Relaxed structures from a DFT study of As on Ga's site at the Ga core of the 90° Shockley partial in GaP (F-43m)

They can include metastable forms and reference structures, such as a clean host or a free molecule. Learned potentials proposed many of the starting structures, and made any amorphous part.

The defect in the dipole's cell (AsGa287P288, charge +3, net moment 1 μB), relaxed in r2SCAN:
576
Lattice="18.8726 -18.9398 0.0166 21.1277 18.9398 -0.0294 0 0 15.4207" pbc="T T T"
P 19.64 -16.176 0.013
Ga 21.838 -15.372 0.017
P 15.073 -13.016 0.011
P 21.745 -13.012 0.01
Ga 17.304 -12.223 0.012
P 10.558 -9.866 0.021
P 17.276 -9.855 0.006
Ga 19.506 -9.073 0.004
P 26.158 -6.713 -0.002
Ga 28.376 -5.962 0.018
Ga 8.262 -5.892 0.016
P 28.441 -3.596 0.013
P 8.172 -3.523 0.016
Ga 3.653 -2.758 0.017
Ga 1.05 0.4 0.02
P 34.082 2.711 0.003
P 20.351 2.765 -0.011
Ga 16.059 3.597 -0.006
Ga 22.597 3.57 -0.012
Ga 36.308 3.56 -0.011
P 16.061 5.933 0
P 22.69 5.927 -0.006
P 29.433 5.861 0.032
Ga 18.283 6.716 -0.006
Ga 24.933 6.706 0
Ga 31.679 6.678 0
P 11.671 9.051 -0.011
P 18.293 9.066 0
P 24.959 9.071 -0.002
Ga 13.879 9.817 0.024
Ga 20.507 9.865 -0.008
Ga 27.195 9.859 0.01
P 20.464 12.224 -0.011
P 27.165 12.231 -0.005
Ga 16.052 12.945 -0.008
Ga 22.68 13.017 -0.012
P 22.568 15.378 -0.021
Ga 18.127 16.149 -0.021
P 3.304 -0.403 0.078
Ga 7.588 0.407 0.061
As 13.383 0.566 0.126
Ga 29.42 3.471 0.086
P 13.854 12.159 0.066
Ga 30.662 -2.895 0.222
P 31.265 -0.603 0.748
Ga 10.782 0.61 1.53
P 33.331 -0.603 1.641
P 11.752 -3.449 1.793
P 10.527 2.892 1.835
P 16.325 -16.172 1.937
Ga 18.54 -15.369 1.943
P 18.427 -13.011 1.938
P 25.035 -12.977 1.917
Ga 13.914 -12.261 1.94
Ga 20.641 -12.222 1.936
P 13.91 -9.872 1.933
P 20.611 -9.861 1.93
P 27.215 -9.85 1.914
Ga 16.154 -9.078 1.936
Ga 22.823 -9.066 1.93
Ga 29.437 -9.135 1.926
P 29.433 -6.805 1.933
P 16.198 -6.698 1.935
P 22.856 -6.709 1.925
P 9.445 -6.642 1.938
Ga 11.702 -5.852 1.875
Ga 18.447 -5.922 1.929
Ga 25.073 -5.934 1.923
P 18.577 -3.553 1.93
P 25.167 -3.573 1.917
Ga 33.753 -2.924 1.932
Ga 20.83 -2.751 1.918
Ga 27.383 -2.824 1.933
Ga 14.083 -2.734 1.873
P 27.707 -0.464 1.863
P 14.62 -0.352 1.895
P 21.157 -0.397 1.9
Ga 16.868 0.436 1.907
Ga 23.424 0.409 1.852
Ga 37.759 0.41 1.897
P 4.068 2.765 1.927
P 17.063 2.779 1.93
P 23.705 2.761 1.907
Ga 32.841 3.429 1.931
Ga 25.988 3.523 1.916
Ga 6.226 3.621 1.898
Ga 19.292 3.574 1.92
Ga 12.723 3.655 1.927
P 32.794 5.833 1.919
P 19.367 5.926 1.923
P 26.058 5.896 1.922
P 12.766 5.977 1.908
Ga 14.983 6.719 1.931
Ga 21.593 6.724 1.922
Ga 8.351 6.759 1.874
P 14.985 9.055 1.945
P 21.617 9.083 1.922
P 28.335 9.061 1.938
Ga 17.191 9.845 1.929
Ga 23.845 9.874 1.923
P 17.151 12.196 1.929
P 23.813 12.239 1.919
Ga 19.349 13.001 1.919
Ga 26.04 13.04 1.924
P 19.237 15.36 1.907
Ga 21.429 16.168 1.906
P 21.117 18.53 1.914
Ga 9.439 -9.044 1.952
Ga 31.629 -6.056 2.037
P 4.825 -3.532 1.952
Ga 7.05 -2.693 1.98
Ga 4.443 0.412 1.989
Ga 28.315 6.669 1.964
P 6.744 -0.332 2.109
P 30.493 2.652 2.065
P 31.589 -3.719 2.171
Ga 29.861 0.363 2.374
P 11.336 -0.386 3.579
Ga 26.605 0.384 3.743
Ga 34.302 0.385 3.715
Ga 26.111 -9.105 3.847
P 12.813 -6.641 3.833
Ga 15.074 -5.876 3.848
P 28.33 -3.77 3.848
P 21.894 -3.556 3.846
P 15.171 -3.48 3.847
Ga 24.122 -2.766 3.842
Ga 10.719 -2.706 3.778
Ga 17.476 -2.747 3.848
P 24.395 -0.409 3.816
P 36.6 -0.416 3.762
Ga 20.086 0.411 3.842
P 34.053 2.734 3.837
P 13.76 2.785 3.827
P 20.353 2.764 3.846
P 7.273 2.888 3.847
Ga 36.301 3.549 3.827
Ga 22.603 3.563 3.838
Ga 9.442 3.703 3.813
P 22.698 5.926 3.844
P 9.46 6.022 3.796
Ga 11.671 6.747 3.841
Ga 24.942 6.714 3.847
P 11.67 9.076 3.847
P 24.977 9.088 3.847
P 20.461 12.219 3.846
P 27.217 12.284 3.847
Ga 22.674 13.012 3.844
P 22.558 15.372 3.836
Ga 18.127 16.168 3.826
P 19.651 -16.174 3.869
Ga 21.85 -15.373 3.874
P 15.069 -13.026 3.863
P 21.743 -13.018 3.865
Ga 17.301 -12.23 3.863
Ga 23.94 -12.22 3.859
P 10.559 -9.872 3.873
P 17.277 -9.863 3.86
P 23.906 -9.872 3.856
Ga 19.507 -9.077 3.857
Ga 12.793 -9.042 3.854
P 26.117 -6.768 3.852
P 19.547 -6.712 3.854
Ga 28.338 -6.089 3.859
Ga 21.774 -5.918 3.851
Ga 8.331 -5.797 3.874
P 34.843 -3.623 3.875
P 8.345 -3.374 3.877
Ga 3.637 -2.765 3.87
P 3.321 -0.403 3.882
P 17.807 -0.394 3.876
Ga 1.081 0.406 3.851
Ga 13.526 0.439 3.855
P 27.078 2.713 3.869
Ga 15.977 3.572 3.851
P 16.052 5.919 3.856
P 29.428 5.855 3.918
Ga 18.271 6.707 3.85
Ga 31.681 6.668 3.855
P 18.289 9.058 3.852
Ga 13.889 9.807 3.881
Ga 20.502 9.86 3.85
Ga 27.218 9.893 3.858
P 13.871 12.139 3.922
Ga 16.052 12.961 3.863
Ga 29.406 3.465 3.984
Ga 30.446 -2.924 4.1
Ga 7.711 0.586 4.112
P 29.88 -0.616 4.644
Ga 9.939 0.613 5.175
P 27.804 -0.609 5.509
P 33.424 -0.468 5.69
Ga 37.731 0.401 5.702
P 10.519 2.844 5.685
Ga 12.706 3.615 5.741
Ga 8.361 6.753 5.745
P 21.124 18.54 5.739
P 16.304 -16.178 5.786
Ga 18.527 -15.378 5.794
P 18.418 -13.017 5.794
P 25.038 -12.973 5.799
Ga 13.948 -12.221 5.79
Ga 20.635 -12.229 5.793
P 20.604 -9.867 5.788
P 27.22 -9.851 5.775
P 13.925 -9.844 5.779
Ga 16.163 -9.058 5.78
Ga 22.816 -9.076 5.782
Ga 29.437 -9.119 5.797
Ga 9.439 -9.046 5.801
P 29.434 -6.785 5.805
P 16.2 -6.683 5.769
P 22.845 -6.721 5.781
P 9.447 -6.646 5.798
Ga 25.061 -5.961 5.78
Ga 18.449 -5.916 5.777
Ga 11.702 -5.847 5.78
P 4.806 -3.556 5.789
P 18.575 -3.551 5.77
P 25.134 -3.609 5.778
P 11.757 -3.445 5.779
Ga 27.345 -2.917 5.759
Ga 20.827 -2.752 5.771
Ga 33.735 -2.833 5.787
Ga 7.021 -2.711 5.794
Ga 14.072 -2.711 5.811
P 21.14 -0.399 5.771
Ga 4.311 0.409 5.842
Ga 16.713 0.416 5.809
Ga 23.382 0.419 5.757
P 4.066 2.771 5.791
P 17.028 2.761 5.777
P 23.684 2.768 5.774
Ga 32.924 3.538 5.804
Ga 6.232 3.625 5.795
Ga 19.266 3.559 5.771
Ga 25.953 3.55 5.77
P 19.36 5.917 5.776
P 26.046 5.915 5.782
P 32.844 5.906 5.781
P 12.755 5.951 5.76
Ga 14.969 6.711 5.785
Ga 21.589 6.713 5.772
Ga 28.3 6.693 5.819
P 14.983 9.05 5.806
P 21.615 9.073 5.775
P 28.33 9.077 5.793
Ga 17.192 9.836 5.78
Ga 23.843 9.862 5.775
P 17.158 12.184 5.78
P 23.807 12.226 5.77
Ga 19.35 13.009 5.771
Ga 26.032 13.022 5.771
P 19.237 15.371 5.758
Ga 21.431 16.176 5.761
Ga 31.639 -6.044 5.862
P 31.607 -3.705 5.947
P 6.521 -0.386 5.889
P 14.404 -0.349 5.879
P 30.688 2.699 5.925
Ga 31.287 0.405 6.23
P 9.891 -0.37 7.4
Ga 10.419 -2.699 7.63
P 24.542 -0.407 7.622
Ga 26.855 0.387 7.577
Ga 34.539 0.37 7.571
Ga 9.479 3.656 7.624
P 19.642 -16.174 7.724
Ga 21.841 -15.371 7.729
P 15.073 -13.014 7.722
P 21.747 -13.011 7.72
Ga 17.302 -12.218 7.722
Ga 23.938 -12.183 7.714
P 10.558 -9.865 7.731
P 17.272 -9.847 7.715
P 23.921 -9.836 7.711
Ga 12.799 -9.064 7.711
Ga 19.504 -9.069 7.714
Ga 26.134 -9.065 7.702
P 12.838 -6.68 7.689
P 19.541 -6.703 7.71
P 26.16 -6.714 7.709
Ga 28.379 -5.966 7.728
Ga 8.268 -5.886 7.727
Ga 15.095 -5.911 7.706
Ga 21.772 -5.914 7.708
P 28.442 -3.599 7.723
P 34.836 -3.647 7.701
P 8.187 -3.515 7.727
P 15.219 -3.541 7.7
P 21.894 -3.548 7.702
Ga 3.657 -2.757 7.728
Ga 17.495 -2.762 7.702
Ga 24.128 -2.754 7.698
P 17.824 -0.409 7.695
P 36.745 -0.423 7.661
Ga 1.053 0.402 7.729
Ga 20.068 0.41 7.686
P 27.114 2.732 7.672
P 34.083 2.712 7.714
P 7.333 2.791 7.704
P 20.34 2.762 7.699
P 13.78 2.904 7.697
Ga 16.008 3.611 7.701
Ga 22.587 3.568 7.698
Ga 36.308 3.562 7.7
P 16.068 5.948 7.71
P 22.687 5.926 7.704
P 29.433 5.861 7.743
P 9.463 5.985 7.662
Ga 11.671 6.728 7.688
Ga 18.283 6.725 7.704
Ga 24.931 6.706 7.71
Ga 31.679 6.679 7.71
P 11.672 9.057 7.699
P 18.297 9.074 7.71
P 24.96 9.072 7.708
Ga 13.881 9.82 7.734
Ga 20.51 9.869 7.703
Ga 27.196 9.862 7.72
P 20.467 12.228 7.7
P 27.17 12.235 7.706
Ga 16.052 12.947 7.702
Ga 22.682 13.019 7.698
P 22.571 15.38 7.69
Ga 18.127 16.15 7.689
P 3.309 -0.401 7.786
Ga 7.624 0.426 7.787
Ga 29.42 3.471 7.797
P 13.854 12.162 7.777
Ga 30.663 -2.896 7.933
Ga 13.475 0.607 7.861
P 31.266 -0.604 8.458
Ga 11.042 0.619 9.161
P 33.331 -0.602 9.351
P 11.761 -3.45 9.512
P 16.325 -16.171 9.646
P 18.426 -13.009 9.646
P 25.039 -12.975 9.628
Ga 20.641 -12.221 9.646
P 13.909 -9.869 9.644
P 20.611 -9.86 9.639
P 27.218 -9.853 9.625
Ga 16.151 -9.07 9.648
Ga 22.823 -9.066 9.639
Ga 29.44 -9.139 9.64
P 29.434 -6.808 9.646
P 16.192 -6.689 9.649
P 22.856 -6.709 9.634
Ga 18.443 -5.919 9.64
Ga 25.073 -5.935 9.633
Ga 11.702 -5.847 9.589
P 25.167 -3.574 9.626
P 18.569 -3.55 9.639
Ga 33.753 -2.924 9.642
Ga 20.823 -2.75 9.628
Ga 27.383 -2.825 9.642
Ga 14.094 -2.733 9.604
P 27.708 -0.466 9.571
P 21.146 -0.396 9.602
Ga 16.812 0.418 9.625
Ga 23.417 0.409 9.558
Ga 37.758 0.411 9.606
P 4.071 2.766 9.637
P 17.039 2.767 9.626
P 23.702 2.76 9.614
P 10.54 2.872 9.553
Ga 32.841 3.429 9.641
Ga 25.986 3.523 9.624
Ga 6.23 3.623 9.611
Ga 19.269 3.567 9.626
Ga 12.713 3.692 9.621
P 32.794 5.834 9.63
P 19.363 5.922 9.631
P 26.057 5.896 9.632
P 12.765 6.006 9.634
Ga 14.984 6.728 9.639
Ga 21.589 6.722 9.632
Ga 8.358 6.755 9.585
P 21.617 9.082 9.632
P 28.335 9.061 9.648
Ga 17.193 9.85 9.639
Ga 23.845 9.874 9.634
P 17.152 12.2 9.639
P 23.815 12.24 9.629
Ga 19.35 13.004 9.629
Ga 26.042 13.042 9.635
P 19.237 15.361 9.617
Ga 21.429 16.169 9.615
P 21.115 18.53 9.62
Ga 18.54 -15.368 9.651
Ga 13.913 -12.259 9.651
Ga 9.438 -9.043 9.662
P 9.446 -6.642 9.65
Ga 31.63 -6.056 9.749
P 4.83 -3.53 9.662
Ga 7.057 -2.691 9.69
P 14.579 -0.396 9.678
Ga 4.45 0.413 9.695
Ga 28.314 6.669 9.674
P 14.988 9.063 9.657
P 6.754 -0.331 9.816
P 30.493 2.652 9.775
P 31.589 -3.72 9.882
Ga 29.862 0.363 10.084
P 11.338 -0.374 11.308
Ga 26.605 0.383 11.45
Ga 34.302 0.384 11.425
P 12.812 -6.641 11.547
Ga 24.122 -2.766 11.55
Ga 10.726 -2.687 11.486
P 24.395 -0.409 11.521
P 36.6 -0.416 11.472
P 34.053 2.734 11.547
P 13.757 2.781 11.525
P 20.354 2.765 11.547
Ga 36.301 3.549 11.537
Ga 15.971 3.57 11.548
Ga 22.603 3.563 11.544
Ga 9.449 3.691 11.504
P 9.462 6.015 11.509
P 22.557 15.371 11.545
Ga 18.127 16.168 11.536
P 19.649 -16.174 11.577
Ga 21.849 -15.373 11.582
P 15.069 -13.026 11.573
P 21.742 -13.018 11.573
Ga 17.3 -12.23 11.572
Ga 23.94 -12.22 11.567
P 10.559 -9.872 11.584
P 17.277 -9.863 11.568
P 23.906 -9.872 11.565
Ga 19.506 -9.077 11.567
Ga 26.111 -9.105 11.556
Ga 12.793 -9.041 11.566
P 26.116 -6.768 11.561
P 19.547 -6.712 11.562
Ga 28.338 -6.089 11.57
Ga 15.075 -5.881 11.576
Ga 21.773 -5.918 11.56
Ga 8.332 -5.793 11.584
P 28.33 -3.77 11.558
P 21.893 -3.556 11.553
P 34.843 -3.622 11.586
P 15.171 -3.488 11.58
P 8.349 -3.37 11.589
Ga 3.636 -2.765 11.578
Ga 17.475 -2.749 11.564
P 3.316 -0.404 11.583
P 17.815 -0.396 11.58
Ga 1.078 0.406 11.556
Ga 13.519 0.432 11.597
Ga 20.092 0.412 11.551
P 27.078 2.713 11.577
P 7.274 2.889 11.559
P 16.052 5.917 11.563
P 22.698 5.927 11.554
P 29.428 5.855 11.627
Ga 11.67 6.746 11.563
Ga 18.27 6.706 11.557
Ga 24.943 6.714 11.557
Ga 31.68 6.668 11.566
P 11.669 9.076 11.57
P 18.289 9.058 11.562
P 24.978 9.088 11.557
Ga 13.888 9.807 11.593
Ga 20.502 9.86 11.56
Ga 27.219 9.894 11.568
P 13.871 12.139 11.634
P 20.461 12.218 11.556
P 27.218 12.285 11.558
Ga 16.052 12.961 11.573
Ga 22.674 13.011 11.554
Ga 29.406 3.465 11.694
Ga 30.446 -2.924 11.811
Ga 7.703 0.586 11.822
P 29.879 -0.616 12.354
Ga 9.926 0.612 12.88
P 27.803 -0.608 13.218
P 33.425 -0.469 13.401
Ga 37.732 0.4 13.411
P 10.509 2.838 13.4
Ga 12.698 3.586 13.43
Ga 8.356 6.753 13.449
P 21.125 18.539 13.447
P 16.303 -16.179 13.496
Ga 18.526 -15.38 13.503
P 18.418 -13.018 13.503
P 25.034 -12.974 13.508
Ga 13.948 -12.223 13.501
Ga 20.635 -12.23 13.502
P 20.604 -9.868 13.497
P 27.218 -9.851 13.486
P 13.926 -9.847 13.489
Ga 16.166 -9.067 13.494
Ga 22.816 -9.076 13.491
Ga 29.434 -9.116 13.511
Ga 9.439 -9.046 13.511
P 29.432 -6.782 13.518
P 16.207 -6.694 13.486
P 22.845 -6.721 13.49
P 9.446 -6.645 13.509
Ga 25.061 -5.96 13.489
Ga 18.453 -5.92 13.488
Ga 11.701 -5.848 13.493
P 4.8 -3.559 13.499
P 18.582 -3.554 13.479
P 25.134 -3.608 13.486
P 11.745 -3.44 13.497
Ga 27.345 -2.916 13.468
Ga 20.834 -2.753 13.481
Ga 33.735 -2.833 13.498
Ga 7.013 -2.713 13.499
Ga 14.06 -2.733 13.544
P 21.152 -0.4 13.476
Ga 4.294 0.404 13.546
Ga 16.793 0.439 13.529
Ga 23.391 0.42 13.464
P 4.06 2.769 13.5
P 17.051 2.776 13.474
P 23.686 2.769 13.481
Ga 32.924 3.537 13.514
Ga 6.226 3.623 13.503
Ga 19.289 3.567 13.477
Ga 25.954 3.551 13.479
P 12.761 5.927 13.484
P 19.364 5.921 13.484
P 26.047 5.915 13.492
P 32.844 5.905 13.491
Ga 14.97 6.703 13.491
Ga 21.593 6.715 13.482
Ga 28.301 6.694 13.529
P 14.982 9.043 13.517
P 21.615 9.074 13.485
P 28.33 9.077 13.503
Ga 17.191 9.832 13.49
Ga 23.843 9.861 13.485
P 17.157 12.18 13.49
P 23.805 12.225 13.48
Ga 19.349 13.007 13.481
Ga 26.03 13.02 13.48
P 19.236 15.369 13.468
Ga 21.43 16.175 13.471
Ga 31.638 -6.044 13.573
P 6.494 -0.39 13.585
P 14.482 -0.336 13.625
P 30.688 2.699 13.635
P 31.607 -3.705 13.658
Ga 31.287 0.405 13.94
P 9.837 -0.377 15.103
Ga 10.394 -2.702 15.343
P 24.546 -0.406 15.333
Ga 26.857 0.388 15.287
Ga 34.54 0.369 15.282
Ga 9.459 3.663 15.32
Ga 23.935 -12.183 15.424
P 23.918 -9.836 15.421
Ga 12.8 -9.068 15.421
Ga 26.131 -9.063 15.412
P 12.84 -6.683 15.399
P 19.546 -6.706 15.421
Ga 15.099 -5.924 15.418
Ga 21.775 -5.915 15.418
P 34.836 -3.648 15.412
P 15.231 -3.549 15.413
P 21.899 -3.549 15.413
Ga 17.511 -2.767 15.413
Ga 24.131 -2.753 15.408
P 17.867 -0.414 15.41
P 36.746 -0.423 15.372
Ga 20.102 0.413 15.398
P 27.114 2.733 15.382
P 7.323 2.782 15.412
P 13.819 2.854 15.408
P 9.455 5.989 15.371
Ga 11.665 6.722 15.396
